Calculated properties

At the r2SCAN+rVV10 level, K2Te5 (No. 12) shows a mass density of 4.64 g/cm3, a decomposition energy (negative if stable) of -8 meV per atom and a cohesive energy of 2.67 eV per atom.

According to r2SCAN+U, Ca2Co2O5 (No. 46) has a current spin polarization along the optimal direction of 0.0 %, a maximum altermagnetic spin splitting of 0.00 eV, an avg. altermagnetic splitting ΔE_avg of 0.000 eV and an altermagnetic (AM) stabilisation energy ΔE = min(E_non-AM) − min(E_AM) of -120.6 meV per magnetic atom.

At the DFT-PBE level, PdO (No. 84) shows a mass density of 8.43 g/cm3, a decomposition energy (negative if stable) of 61 meV per atom, a cohesive energy of 3.81 eV per atom and an electronic DOS g(E_F) of 0.23 per eV per atom. Measurements on PdO (P42/mmc) find a cohesive energy of 741 kJ/mol (heats of formation). Measurements on PdO (tetragonal, P42/mmc) find a density of 8.3 g/cm³ (298 K).

According to DFT-PBE, KI3 (No. 119) has a mass density of 3.05 g/cm3, a decomposition energy (negative if stable) of 10 meV per atom and a cohesive energy of 1.95 eV per atom.

At the G₀W₀@r2SCAN level, LiSrAs (No. 194) (start: r²SCAN) shows a minimum direct G0W0 band gap (r2SCAN starting point) of 2.34 eV and a ΔE_g (direct minus fundamental, G0W0 from r²SCAN) of 0.01 eV.

According to the learned potential PET-MAD, at its own relaxed structure and not DFT's, W2MoN2 (No. 166) has a MLIP-relaxed volume of 11.25 Å³/atom, an E_f (MLIP energies, MLIP-relaxed geometries) of -0.367 eV per atom and a ML-potential decomposition energy (negative if stable, all structures relaxed with the same potential) of 28 meV per atom.

At the DFT (r2SCAN) level, Rb2LiCrI6 (P-3m1) shows a largest atom-resolved magnetic moment of 3.10 Bohr magnetons, a magnetization of 0.00 T and an energy gain of the FM state over the most stable alternative spin configuration of -3 meV per magnetic atom.

At the DFT (r2SCAN) level, MoOsIr (No. 11) shows a mass density of 18.28 g/cm3, a decomposition energy (negative if stable) of -14 meV per atom, a cohesive energy of 7.20 eV per atom and an electronic DOS g(E_F) of 0.62 per eV per atom.

At the r2SCAN+U level, K4MgCr2F11 (No. 15) shows a magnetic moment per atom of 0.00 μ_B/atom.

At the DFT (r2SCAN) level, Mg2CoH7 (No. 225) shows a mass density of 2.91 g/cm3, a decomposition energy (negative if stable) of 154 meV per atom and a cohesive energy of 2.55 eV per atom.

At the DFT (r2SCAN) level, MgZr3H8 (No. 221) shows a H-s PDOS at E_F of 0.002 per eV per atom of any kind.

At the r2SCAN+rVV10 level, CuAlSi2P4 (No. 82) shows a magnetic moment per atom of 0.00 μ_B/atom.

According to r2SCAN+rVV10, CoTeO4 (P21/c) has a mass density of 6.30 g/cm3, a decomposition energy (negative if stable) of 27 meV per atom and a cohesive energy of 4.35 eV per atom.

At the r2SCAN+U level, CrRuO4 (No. 65) shows an average volume per atom of 10.1 Å³/atom.

At the PBEsol, Reuss's bound at 300 K level, Y6NiI10 (No. 2) shows a Reuss-averaged bulk modulus at room temperature (PBEsol) of 14 GPa.

At the r2SCAN+U level, KCrI2F2 (P-62m) shows an average volume per atom of 26.6 Å³/atom.

According to DFT (r2SCAN), Rb2WBr6 (No. 139) has a largest atom-resolved magnetic moment of 1.30 Bohr magnetons and a magnetization of 0.00 T.

According to r2SCAN+rVV10, CaV3Sb4 (No. 69) has an enthalpy of formation of -0.43 eV per atom.

According to r2SCAN+rVV10, AgVCl4 (Fdd2) has an enthalpy of formation of -1.28 eV per atom.

According to DFT (r2SCAN), CuCr2Se2SCl (No. 156) has a calculated bandgap energy of 0.00 eV.

According to DFT-PBE, CrRuP (No. 189) has an average volume per atom of 13.2 Å³/atom.

According to DFT (r2SCAN), CsFeZnAs2 (No. 129) has a mass density of 5.35 g/cm3, a decomposition energy (negative if stable) of 14 meV per atom, a cohesive energy of 2.93 eV per atom and an electronic DOS g(E_F) of 0.30 per eV per atom.

At the DFT (r2SCAN) level, Mn4RuAu (P4/mmm) shows an enthalpy of formation of -0.21 eV per atom.

At the DFT (r2SCAN) level, Cs2FeCrS4 (No. 44) shows a mass density of 3.29 g/cm3 and a cohesive energy of 3.67 eV per atom.

At the hybrid DFT (HSE06) level, YIrSi (No. 62) shows a calculated bandgap energy of 0.00 eV. In experiments on it, the band gap is 0 eV (a metal, no gap).

At the r2SCAN+U level, Cs2ZnMnF6 (No. 123) shows a calculated min. direct gap of 4.28 eV.

At the HSEsol level, BaHg3S4 (No. 23) shows a calculated min. direct gap of 2.51 eV, a calculated E_g (with SOC) of 2.07 eV, a mass density of 6.93 g/cm3 and a decomposition energy (negative if stable) of 17 meV per atom.

According to DFT (r2SCAN), Ba2YbNbO6 (Fm-3m) has a mass density of 7.13 g/cm3, a decomposition energy (negative if stable) of -76 meV per atom and a cohesive energy of 6.26 eV per atom.

According to r2SCAN+U, Tl3FeCl5 (No. 140) has a mass density of 5.45 g/cm3 and a decomposition energy (negative if stable) of 11 meV per atom.

At the DFT (r2SCAN) level, AgHTe (P213) shows a mass density of 4.90 g/cm3 and a cohesive energy of 2.41 eV per atom.

At the DFT (r2SCAN) level, SrNiIn2 (No. 63) shows a magnetic moment per atom of 0.00 μ_B/atom.

At the HSEsol level, RbK2Cd3Sb3 (P-6m2) shows an average volume per atom of 34.6 Å³/atom.